crystal	symmetry	functional	remark	result
trigonal calcium yttrium telluride CaY<sub>2</sub>Te<sub>3</sub>	P-3m1	r2SCAN+rVV10	metallic, and in good metals electrons carry most of the heat	electronic thermal conductivity by Wiedemann Franz at 300 K (PBEsol) 13 W/(m K); bulk over shear modulus 2.29; longitudinal sound speed 4.02 km/s; transverse sound speed 2.11 km/s; mean sound speed 2.36 km/s; Debye temperature 227 K; minimum lattice thermal conductivity 0.48 W/(m K)
orthorhombic Ti<sub>4</sub>SiN<sub>2</sub>	Cmcm	r2SCAN	metallic, and in good metals electrons carry most of the heat	electronic thermal conductivity by Wiedemann Franz at 300 K 15 W/(m K); bulk over shear modulus 1.74; longitudinal sound speed 8.64 km/s; transverse sound speed 4.93 km/s; mean sound speed 5.48 km/s; Debye temperature 711 K; minimum lattice thermal conductivity 2.0 W/(m K)
rock-salt ScSb	-	r2SCAN+rVV10	metallic, and in good metals electrons carry most of the heat	electronic thermal conductivity by Wiedemann Franz at 300 K (r2SCAN) 44 W/(m K); bulk over shear modulus 1.73; longitudinal sound speed 4.84 km/s; transverse sound speed 2.77 km/s; mean sound speed 3.07 km/s; Debye temperature 312 K; minimum lattice thermal conductivity 0.67 W/(m K)
orthorhombic Ca-La-Sn compound CaLaSn<sub>2</sub>	Amm2	r2SCAN	metallic, and in good metals electrons carry most of the heat	electronic thermal conductivity by Wiedemann Franz at 300 K 8.3 W/(m K); bulk over shear modulus 1.74; longitudinal sound speed 4.04 km/s; transverse sound speed 2.31 km/s; mean sound speed 2.56 km/s; Debye temperature 242 K; minimum lattice thermal conductivity 0.49 W/(m K)
orthorhombic zirconium titanium nitride Zr<sub>2</sub>TiN	Immm	r2SCAN	metallic, and in good metals electrons carry most of the heat	electronic thermal conductivity by Wiedemann Franz at 300 K 21 W/(m K); bulk over shear modulus 1.90; longitudinal sound speed 6.48 km/s; transverse sound speed 3.60 km/s; mean sound speed 4.01 km/s; Debye temperature 465 K; minimum lattice thermal conductivity 1.2 W/(m K)
hexagonal Ti<sub>4</sub>GaC<sub>2</sub>P	P-6m2	r2SCAN	metallic, and in good metals electrons carry most of the heat	electronic thermal conductivity by Wiedemann Franz at 300 K 29 W/(m K); bulk over shear modulus 1.41; longitudinal sound speed 8.02 km/s; transverse sound speed 4.84 km/s; mean sound speed 5.35 km/s; Debye temperature 675 K; minimum lattice thermal conductivity 1.8 W/(m K)
TaMo2	P4/mmm	r2SCAN	metallic, and in good metals electrons carry most of the heat	electronic thermal conductivity by Wiedemann Franz at 300 K 150 W/(m K); bulk over shear modulus 2.37; longitudinal sound speed 5.59 km/s; transverse sound speed 2.90 km/s; mean sound speed 3.25 km/s; Debye temperature 381 K; minimum lattice thermal conductivity 0.99 W/(m K)
tetragonal Mg-Rh-Ga-Sn compound Mg<sub>2</sub>Rh<sub>4</sub>GaSn	P4/mmm	r2SCAN	metallic, and in good metals electrons carry most of the heat	electronic thermal conductivity by Wiedemann Franz at 300 K 180 W/(m K); bulk over shear modulus 1.84; longitudinal sound speed 5.65 km/s; transverse sound speed 3.17 km/s; mean sound speed 3.53 km/s; Debye temperature 429 K; minimum lattice thermal conductivity 1.1 W/(m K)
hexagonal dysprosium copper germanide DyCuGe	P6<sub>3</sub>mc	r2SCAN	metallic, and in good metals electrons carry most of the heat	electronic thermal conductivity by Wiedemann Franz at 300 K 20 W/(m K); bulk over shear modulus 1.64; longitudinal sound speed 4.36 km/s; transverse sound speed 2.53 km/s; mean sound speed 2.81 km/s; Debye temperature 315 K; minimum lattice thermal conductivity 0.74 W/(m K)
hexagonal Y-Pd-Sn compound YPdSn	P-62m	r2SCAN	metallic, and in good metals electrons carry most of the heat	electronic thermal conductivity by Wiedemann Franz at 300 K 25 W/(m K); bulk over shear modulus 2.10; longitudinal sound speed 4.58 km/s; transverse sound speed 2.47 km/s; mean sound speed 2.76 km/s; Debye temperature 294 K; minimum lattice thermal conductivity 0.68 W/(m K)
Pt<sub>2</sub>RhSc	P4/mmm, tetragonal	r2SCAN	metallic, and in good metals electrons carry most of the heat	electronic thermal conductivity by Wiedemann Franz at 300 K 59 W/(m K); bulk over shear modulus 1.98; longitudinal sound speed 4.99 km/s; transverse sound speed 2.74 km/s; mean sound speed 3.05 km/s; Debye temperature 366 K; minimum lattice thermal conductivity 0.94 W/(m K)
orthorhombic Pd-Au-In compound PdAu<sub>4</sub>In<sub>2</sub>	Cmmm	r2SCAN	metallic, and in good metals electrons carry most of the heat	electronic thermal conductivity by Wiedemann Franz at 300 K 47 W/(m K); bulk over shear modulus 4.72; longitudinal sound speed 3.31 km/s; transverse sound speed 1.34 km/s; mean sound speed 1.52 km/s; Debye temperature 169 K; minimum lattice thermal conductivity 0.46 W/(m K)